Calculated properties

RPBE//rev-vdW-DF2 run on MoO₂Br₂ adsorbed on Mo(110) with a precoverage of 10.7 NH nm⁻², A = 1.12 nm² (remark: the same calculation in rev-vdW-DF2 missed its lab check on clean surfaces; the layer rearranges into a higher form than its reference, and a lower one may exist; it may split as it lands) finished: change in adsorption energy from the clean surface (positive if weaker) = 2.21 eV
r2SCAN+rVV10//rev-vdW-DF2 run on HCO adsorbed on Ru(10-15) precovered with 0.6 cymene per nm², 1.69 nm² cell, cymene: p-cymene (remark: the same calculation in rev-vdW-DF2 missed its lab check on clean surfaces; the search may have missed a lower arrangement of the layer; the clean surface's cell may differ in width) finished: change in adsorption energy from the clean surface (positive if weaker) = 0.00 eV
optB88-vdW//rev-vdW-DF2 run on Rh(acac)(cod) adsorbed on Rh(111) precovered with 10.2 Si per nm², 1.57 nm² cell, acac: acetylacetonate, cod: 1,5-cyclooctadiene (remark: the same calculation in rev-vdW-DF2 missed its lab check on clean surfaces; a bond is so stretched that an adsorbate may be little more than its pieces; an adsorbed state may be short-lived; it binds differently on the clean surface) finished: change in adsorption energy from the clean surface (positive if weaker) = -1.06 eV
optB88-vdW//rev-vdW-DF2 run on adsorbed Ti(C₆H₆) on the Si-terminated (111) surface of C54-phase TiSi₂ at a preadsorbed Si coverage of 17.6 atoms nm⁻², A = 1.82 nm² (remark: the same calculation in rev-vdW-DF2 missed its lab check on clean surfaces; the surface itself rearranges; the layer rearranges into a lower form than its reference; an adsorbed state may be short-lived; the layer is metastable; the clean surface's cell may differ in width) finished: change in adsorption energy from the clean surface (positive if weaker) = -0.15 eV